[r2SCAN] hexagonal Ru (space group P6_3/mmc), Cu on one Ru site paired with F displaced from the center of a second, vacant Ru site, 96-site supercell, 3.44 Å apart, on lattice sites 3.79 Å apart, sharing 2 host neighbours, F beside 3 Ru: shortest F-Ru distance = 2.14 Å, displacement of F off the lattice site = 0.73 Å